First-principles data

r2SCAN+rVV10 gives GaCl3 adsorbed on a full inhibitor layer of aniline (bound by aniline + OH* → C6H6N* + H2O; 4.2 per nm²), less one molecule per cell, on OH-terminated amorphous HfO2 (6.7 OH nm⁻²) (slab cell with a surface area of 1.19 nm²) (remark: not checked against measurements; one patch of a glass that a learned potential made) a molecular adsorption energy (negative if bound) of -1.19 eV.